MnRb2Te2 (C2/c), neutral Rb vacancy (V_{Rb}), 30-atom host supercell
functional: DFT-PBEsol
net spin moment of the cell: 29 μB
largest spin moment on one atom: 4.140 μB

barium aluminum niobate (Ba2AlNbO6) (P4/mmm), neutral O vacancy (V_{O}) (next to 2 Nb), 30-atom host supercell
functional: AM05
remark: doubtful: the moment doesn't fit the electron count, so bands are partly filled on this k-mesh
net spin moment of the cell: 1.247 μB
largest spin moment on one atom: 0.346 μB

MgS3Zn2 (P3m1), neutral Zn vacancy (V_{Zn}) (site 2 of 2), 24-atom host supercell
functional: PBEsol+D3(BJ)
remark: doubtful: the moment doesn't fit the electron count, so bands are partly filled on this k-mesh
net spin moment of the cell: 0.527 μB
largest spin moment on one atom: 0.065 μB

tantala (Ta2O5) (Cmmm), substitutional N on the O site (N_{O}) (site 1 of 3), doped with 20% nitrogen
functional: DFT (LDA)
net spin moment of the cell: 1 μB
largest spin moment on one atom: 0.764 μB